A freestanding sheet of Hf₄S₄TeSe₃ was studied in DFT-PBEsol, where its electron effective mass m* equals 0.52 m₀.
Within DFT (LDA), a sheet of Sn4Ge4Se5Te3 [Pm] (2 layers) (remark: doubtful: the cells may differ in a second way, such as a distortion that only some of them made, so their differences needn't come from the stated change) is found to have an electron effective mass m* of 0.22 m₀.
Within DFT-PBEsol, MgIn₂S₂Te₂ [C2] is found to have an electron effective mass m* of 0.17 m₀.
GaAlB₂P₄ [Cm] was studied in DFT-r2SCAN, where its electron effective mass m* equals 0.37 m₀.
Within DFT-r2SCAN, Ga₂GeTe [I4̄2d] is found to have an electron effective mass m* of 0.04 m₀.
InGaCrAlO₆ [R3] was studied in OFR2, where its electron effective mass m* equals 0.36 m₀.
Sn₂SiGeS₄Se₄ [P1] was studied in SCAN, where its electron effective mass m* equals 0.54 m₀.
Within DFT-r2SCAN, chalcopyrite BeSiN₂ is found to have an electron effective mass m* of 0.36 m₀.